* Pb2ZrNbO6 (space group Fm-3m), +1.5% shear strain between [110] and [001]: PBE mean distance to the nearest neighbour 2.189 Å, shortest distance from Pb to its first shell of neighbours 2.817 Å, longest distance from Pb to its first shell of neighbours 3.022 Å
* hafnium titanium niobium nitride (Hf2TiNbN4) (space group #65): SevenNet-0 (machine-learned potential) shear modulus (Hill average) 93.95 GPa, Young's modulus (Hill average) 254.3 GPa, Poisson's ratio (Hill average) 0.353, longitudinal speed of sound in a polycrystal 6.334 km/s, transverse speed of sound in a polycrystal 3.017 km/s, elastic Debye temperature 452.4 K